DFT results

We ran PBEsol on r²SCAN+rVV10 geometries on tetragonal (P4mm) PbZr0.5Ti0.5O3(001) sandwiched between short-circuited Ir(001) electrodes (17 cation planes thick, ending in PbO, ordered alloy, fcc Ir strained to fit the film, abrupt single-domain model) (remark: the same calculation in r2SCAN+rVV10 missed its lab check; includes any change in the interface's bonding) and found that its electron barrier with polarization pointing away from the electrode minus that with it pointing toward the electrode is -0.07 eV.
When the short-circuited HfN(111)/Pca2_1-Hf0.5Zr0.5O2(001)/HfN(111) heterostructure with each electrode terminated by its N plane (8 cation monolayers, chemically ordered, rocksalt HfN epitaxially strained to the ferroelectric, atomically sharp interfaces, monodomain, P referenced to the Fm-3m fluorite phase) is calculated with LDA on r²SCAN+rVV10 geometries (remark: the same calculation in r2SCAN+rVV10 missed its lab check; the electrode is strained by up to 5.3%; an electrode reconstructed; sensitive to spin; includes any change in the interface's bonding), the electron barrier with polarization pointing away from the electrode minus that with it pointing toward the electrode is 0.60 eV.
We ran PBEsol with a finer k-mesh on r²SCAN+rVV10 geometries on a shorted capacitor of polar (Pca21) Hf0.5Zr0.5O2 (001) between Mo(110) electrodes (8 cation planes thick, ordered alloy, bcc Mo strained to fit the film, abrupt single-domain model, polarization counted from cubic fluorite, with 1/6 O added for each outermost cation at its top interface, at the bottom electrode) (remark: the same calculation in r2SCAN+rVV10 missed its lab check; includes any change in the interface's bonding) and found that its electron barrier with polarization pointing away from the electrode minus that with it pointing toward the electrode is -0.02 eV.
When a short-circuited Mo(110)/ZrO2(001)/Mo(110) capacitor with a polar Pca2_1 film (10-cation-layer film, bcc-Mo strained to the film lattice, abrupt monodomain model, polarization referenced to the cubic fluorite phase) is calculated with RPBE on r²SCAN+rVV10 geometries (remark: the same calculation in r2SCAN+rVV10 missed its lab check; includes any change in the interface's bonding), the electron barrier with polarization pointing away from the electrode minus that with it pointing toward the electrode is 0.02 eV.
We ran TASK on r²SCAN+rVV10 geometries on a shorted capacitor of polar (Pca21) Hf0.5Zr0.5O2 (001) between O-ended IrO2(100) electrodes (10 cation planes thick, ordered alloy, rutile IrO2 strained to fit the film, abrupt single-domain model, polarization counted from cubic fluorite) (remark: the same calculation in r2SCAN+rVV10 missed its lab check; includes any change in the interface's bonding) and found that its electron barrier with polarization pointing away from the electrode minus that with it pointing toward the electrode is 2.21 eV.
When a shorted capacitor of wurtzite Al0.67Sc0.33N (0001) on Pt(111) and under Zr-ended ZrN(111) (8 cation planes thick, ordered alloy with zigzag chains of the rarer cation, fcc Pt and rock-salt ZrN strained to fit the film, abrupt single-domain model, at the top electrode) is calculated with TASK on r²SCAN+rVV10 geometries (remark: the same calculation in r2SCAN+rVV10 missed its lab check; includes any change in the interface's bonding), the electron barrier with polarization pointing away from the electrode minus that with it pointing toward the electrode is 0.58 eV.
When a tetragonal P4mm PbZr0.5Ti0.5O3(001) slab between two Ir-terminated IrAl(001) contacts held at the same potential (17 cation planes thick, ending in PbO, ordered alloy, CsCl-type IrAl strained to fit the film, abrupt single-domain model) is calculated with spin-polarized r²SCAN+rVV10 on geometries relaxed without spin (remark: the same calculation in r2SCAN+rVV10 missed its lab check; the electrode is strained by up to 5.7%; includes any change in the interface's bonding), the electron barrier with polarization pointing away from the electrode minus that with it pointing toward the electrode is -0.16 eV.
When a short-circuited Ru(0001)/Hf0.5Zr0.5O2(111)/Ru(0001) capacitor with a polar Pca2_1 film (6 cation planes thick, ordered alloy, hcp Ru strained to fit the film, abrupt single-domain model, polarization counted from cubic fluorite, with Ge in place of all the outermost cations at its top interface, at the bottom electrode) is calculated with PBEsol on r²SCAN+rVV10 geometries (remark: the same calculation in r2SCAN+rVV10 missed its lab check; includes any change in the interface's bonding), the electron barrier with polarization pointing away from the electrode minus that with it pointing toward the electrode is -0.20 eV.
We ran RPBE on r²SCAN+rVV10 geometries on a wurtzite Al0.67Sc0.33N(0001) film sandwiched between Ti-terminated TiN(111) electrodes under short-circuit conditions (8 cation planes thick, ordered alloy with zigzag chains of the rarer cation, rock-salt TiN strained to fit the film, abrupt single-domain model, with Ta in place of the metal of the electrode's first plane at its top interface, at the top electrode) (remark: the same calculation in r2SCAN+rVV10 missed its lab check; the electrode is strained by up to 5.6%; an electrode reconstructed; includes any change in the interface's bonding) and found that its electron barrier with polarization pointing away from the electrode minus that with it pointing toward the electrode is -0.83 eV.
When a w-Al0.67Sc0.33N(0001) capacitor (Mo(110) electrodes, shorted, V = 0) (8 cation planes thick, ordered alloy with zigzag chains of the rarer cation, bcc Mo strained to fit the film, abrupt single-domain model, with Hf in place of all the outermost cations at its top interface, at the top electrode) is calculated with TASK on r²SCAN+rVV10 geometries (remark: the same calculation in r2SCAN+rVV10 missed its lab check; includes any change in the interface's bonding), the electron barrier with polarization pointing away from the electrode minus that with it pointing toward the electrode is -0.17 eV.
When the short-circuited TiN(111)/Pca2_1-HfO2(001)/TiN(111) heterostructure with each electrode terminated by its Ti plane (8 cation planes thick, rock-salt TiN strained to fit the film, abrupt single-domain model, polarization counted from cubic fluorite, with 1/2 O removed and 1/2 F added for each outermost cation at its top interface, at the bottom electrode) is calculated with spin-polarized r²SCAN+rVV10 on geometries relaxed without spin (remark: the same calculation in r2SCAN+rVV10 missed its lab check; includes any change in the interface's bonding), the electron barrier with polarization pointing away from the electrode minus that with it pointing toward the electrode is -0.21 eV.
We ran PBEsol with a finer k-mesh on r²SCAN+rVV10 geometries on a slab of hexagonal wurtzite Zn0.67Mg0.33O(0001) in contact on both sides with the Mo-terminated surface of short-circuited MoN(0001) electrodes (8 cation layers, chemically ordered alloy with zigzag chains of the minority cation, NiAs-structured MoN strained to fit the film, single ferroelectric domain) (remark: the same calculation in r2SCAN+rVV10 missed its lab check; an interface reacted; carriers spilled into the film in r2SCAN+rVV10, so barriers and fields reflect a pinned band edge, not the interface; includes any change in the interface's bonding) and found that its electron barrier with polarization pointing away from the electrode minus that with it pointing toward the electrode is 0.43 eV.